Simulation summary

amorphous InGaZnO$_4$ with a low mass density of 5.24 g cm⁻³, 9 O atoms (those within 4 Å of the defect) at an O vacancy holding one H (charge +1; as H on metal; the missing O was bonded to 2 Ga and 1 Zn; nearest metals Ga at 1.7 Å, Ga at 1.8 Å, Zn at 3.4 Å, Ga at 3.9 Å and In at 3.9 Å); DFT (r2SCAN) (remark: not checked against measurements; a learned potential made the glass; without the cell's charged background, about 0.2 eV higher per unit of positive charge); mean initial-state O 1s binding-energy shift (relative to the same atoms without the defect): 0.13 eV